First-principles data

| crystal | symmetry | method | E<sub>hull</sub> [meV/atom] | E<sub>coh</sub> per atom [eV atom⁻¹] | ρ [g/cm3] |
|---|---|---|---|---|---|
| C16H15N3O6 | P1 | r²SCAN+rVV10 | 278 | 5.01 | 1.67 |